DFT results

We ran r2SCAN on Na2Cu2TeO6 (space group C2/m) and found that its largest spin moment on one atom is 0.650 μB. We ran PBEsol on a (11-20)-oriented rhombohedral FePd surface (space group R-3m) (t_film = 9.5 Å) (remark: doubtful: it includes the strain energy of another functional's geometry) and found that its surface energy is 2.11 J/m2. We ran PBEsol on a (110)-oriented Heusler Cu2InSc surface (space group Fm-3m) (t_film = 11.2 Å) and found that its mean distance to the nearest neighbour is 2.710 Å, its distance between the film's outermost nuclei is 9.043 Å and its shortest distance between two atoms is 2.684 Å. We ran LDA on the Cr_Fe defect in tetragonal CdFe2O4 (space group I4_1/amd) (1 in every 8 substituted) (remark: doubtful: the moment doesn't fit the electron count, so bands are partly filled on this k-mesh) and found that its net spin moment of the cell is 2.282 μB and its largest spin moment on one atom is 3.669 μB.